First-principles data

At the r²SCAN level, NiPt [P4/nmm, No. 129] shows a NN Ni–Ni separation of 2.42 angstrom and a nearest-neighbour Ni–Pt distance of 2.60 angstrom.